- gas-phase dissociative electron attachment e⁻ + AlH(OMe) → AlH + OCH3⁻: r²SCAN-D4//ωB97X-D3(BJ) (remark: not checked against measurements) thermodynamic energy threshold E_thr at 0 K 2.17 eV
- dissociative electron ionisation of an isolated TeO3 molecule giving neutral TeO2, O⁺ and 2 outgoing electrons: B2GP-PLYP-D3(BJ)//ωB97X-D3(BJ) (remark: not checked against measurements) thermodynamic energy threshold E_thr at 0 K 15.37 eV
- gas-phase electron-impact dissociative ionization e + SiF2Cl → SiF2⁺ + Cl + 2e: r²SCAN-D4//ωB97X-D3(BJ) (remark: not checked against measurements) thermodynamic energy threshold E_thr at 0 K 13.43 eV
- gas-phase dissociative ionization e⁻ + NEtMe2 → (CH3)2NCHCH3 + H⁺ + 2 e⁻, parent molecule: ethyldimethylamine: r²SCAN-D4//ωB97X-D3(BJ) thermodynamic energy threshold E_thr at 0 K 17.24 eV